Formula & Space group & Theory & Remark & Highest zone-center phonon [cm-1] \\
\hline
ScPt2Al & P63/mmc & DFT (PBEsol) & without LO-TO splitting & 331 \\
Nb8Ag & I4/mmm & DFT (r2SCAN) & without LO-TO splitting & 226 \\